DFT results

Al₆C₃N₂ (R3̄m, no. 166), P = 6 GPa
functional: r2SCAN
change in cell volume: -3.122 %

MnFe₆ (C2/m, no. 12), +1% uniaxial strain parallel to [010]
functional: r2SCAN
remark: not the ground state; doubtful: it relaxed to a cell whose proportions differ from the given one's by over 8%
D(E) averaged from about 0.2 eV below to about 0.2 eV above E_F: 0.779 states/eV per atom
DOS spin polarization near E_F: -64.67 %
largest atomic spin magnetic moment: 3.519 μB
strain-induced change in total energy: 0.905 meV per atom
uniaxial stress (tension positive): 1.962 GPa

Pb₃Nb₂SnO₉ (P3̄m1, no. 164)
functional: r2SCAN
cell volume per atom: 14 Å³ per atom

PtAg₁₅ (P6̄m2, no. 187)
functional: r2SCAN
cell volume per atom: 17 Å³ per atom